{"compound": "β-tungsten", "system": "-1.5% [110] uniaxial strain", "observed": "unstrained W (β, Pm-3n): band gap = 0 eV (a metal, no gap)", "method": "HSE06", "calculated bandgap energy [eV]": 0.0}
{"compound": "MgCd₄S₃Te₂", "space_group": "R3m", "method": "HSE06", "calculated bandgap energy [eV]": 1.0}
{"compound": "MgFeCl₆", "space_group": "R3̄", "system": "AFM, alternating (101̄0) planes", "method": "PBEsol", "average DOS within approximately ±0.4 eV of the Fermi level [states/eV per atom]": 0.506, "largest local magnetic moment (spin contribution) [μB]": 1.650, "E − EFM (reference started ferromagnetic) [meV per Fe atom]": 15.34}
{"compound": "Tl2H4AsPO8", "space_group": "C2", "method": "MACE-MPA-0 (machine-learned potential)", "E_f [eV atom⁻¹]": -1.5}